{"formula": "orthorhombic CaMnGeO4", "sg": "#62", "xc": "r²SCAN+U", "single-axis rms displacement u_rms (Ca, 0 K) [Å]": 0.047, "single-axis rms displacement u_rms (Mn, 0 K) [Å]": 0.046, "single-axis rms displacement u_rms (Ge, 0 K) [Å]": 0.037, "single-axis rms displacement u_rms (O, 0 K) [Å]": 0.057}